Calculations on InAuSc in P-6m2 with MACE-MPA-0 (machine-learned potential) yield an arithmetic mean of the Voigt and Reuss shear moduli of 35.74 GPa, a Hill Young's modulus EH of 94.52 GPa, a C11 of 177.0 GPa, a C12 of 110.9 GPa, a C13 of 38.32 GPa and a C33 of 117.1 GPa. Calculations on Zn8S2TeSe5 in Pm with Stillinger-Weber (force field) yield an arithmetic mean of the Voigt and Reuss shear moduli of 33.74 GPa, a Hill Young's modulus EH of 88.51 GPa, a highest Γ-point phonon frequency of the simulation cell of 432.0 1/cm, a mixing enthalpy with respect to R3m Zn4STe3 and R3m Zn4SSe3 of 10.21 meV/atom, a Poisson's ratio (Hill) of 0.312 and a polycrystalline P-wave velocity of 4.952 km s⁻¹. Calculations on Al2Ga2AsSb3 in Cm with PET-MAD-S 1.6 (machine-learned potential) yield an arithmetic mean of the Voigt and Reuss shear moduli of 30.85 GPa, a Hill Young's modulus EH of 77.73 GPa, a Poisson's ratio (Hill) of 0.260, an empirical Vickers hardness estimate of 4.658 GPa, a polycrystalline P-wave velocity of 4.458 km s⁻¹ and an isotropic aggregate VS of 2.539 km s⁻¹. With DFT-HSE06, we obtain for Rb3SF in Pm-3m an arithmetic mean of the Voigt and Reuss shear moduli of 12.15 GPa, a Hill Young's modulus EH of 30.71 GPa, a C11 of 50.10 GPa, a C12 of 7.37 GPa, a C44 of 8.18 GPa and a Poisson's ratio (Hill) of 0.263. With MACE-MPA-0+D3(BJ) (machine-learned potential), we obtain for Ga2SSeTe in Cc an arithmetic mean of the Voigt and Reuss shear moduli of 21.19 GPa, a Hill Young's modulus EH of 53.08 GPa, a Poisson's ratio (Hill) of 0.253, a polycrystalline P-wave velocity of 3.639 km s⁻¹, an isotropic aggregate VS of 2.094 km s⁻¹ and an elastic Debye temperature θD of 233.8 K. With PET-OMat-S (machine-learned potential), we obtain for Ti2WNi in Cmmm an arithmetic mean of the Voigt and Reuss shear moduli of 52.06 GPa, a Hill Young's modulus EH of 141.2 GPa, a Poisson's ratio (Hill) of 0.356, a polycrystalline P-wave velocity of 4.970 km s⁻¹, an isotropic aggregate VS of 2.348 km s⁻¹ and an elastic Debye temperature θD of 319.9 K. With MACE-MPA-0 (machine-learned potential), we obtain for AgKO2 in Cmcm an arithmetic mean of the Voigt and Reuss shear moduli of 14.99 GPa, a Hill Young's modulus EH of 38.59 GPa, a Poisson's ratio (Hill) of 0.287, a polycrystalline P-wave velocity of 3.715 km s⁻¹, an isotropic aggregate VS of 2.030 km s⁻¹ and an elastic Debye temperature θD of 246.6 K. Calculations on SnCu2Br6 in R-3 with PET-OMAD-S+D3(BJ) (machine-learned potential) yield an arithmetic mean of the Voigt and Reuss shear moduli of 13.21 GPa, a Hill Young's modulus EH of 33.64 GPa, a C11 of 58.34 GPa, a C12 of 21.99 GPa, a C13 of 9.36 GPa and a C33 of 35.43 GPa. With MACE-MPA-0 (machine-learned potential), we obtain for chalcopyrite silver thioaluminate an arithmetic mean of the Voigt and Reuss shear moduli of 18.18 GPa, a Hill Young's modulus EH of 49.47 GPa, a C11 of 77.24 GPa, a C12 of 55.15 GPa, a C13 of 51.28 GPa and a C33 of 65.80 GPa. Calculations on NdCeMg4Si4 in I4/mmm with SevenNet-0 (machine-learned potential) yield an arithmetic mean of the Voigt and Reuss shear moduli of 31.63 GPa, a Hill Young's modulus EH of 83.73 GPa, a highest Γ-point phonon frequency of the simulation cell of 421.4 1/cm, a mixing enthalpy with respect to P4/mmm Mg2CeSi2 and P4/mmm Mg2NdSi2 of -0.055 meV/atom, a Poisson's ratio (Hill) of 0.324 and a polycrystalline P-wave velocity of 5.562 km s⁻¹. Calculations on In4AlP4Sb in I-4m2 with PET-OMat-S (machine-learned potential) yield an arithmetic mean of the Voigt and Reuss shear moduli of 27.76 GPa, a Hill Young's modulus EH of 71.53 GPa, a C11 of 97.41 GPa, a C12 of 27.46 GPa, a C13 of 44.43 GPa and a C33 of 79.09 GPa. Calculations on Fe2Nb2Sc2Si3Ge in Cm with MACE-MPA-0 (machine-learned potential) yield an arithmetic mean of the Voigt and Reuss shear moduli of 72.29 GPa, a Hill Young's modulus EH of 186.4 GPa, a highest Γ-point phonon frequency of the simulation cell of 410.2 1/cm, a mixing enthalpy with respect to C2/m ScNbFeSi2 and C2/m ScNbFeGe2 of 35.01 meV/atom, a Poisson's ratio (Hill) of 0.289 and a polycrystalline P-wave velocity of 6.456 km s⁻¹.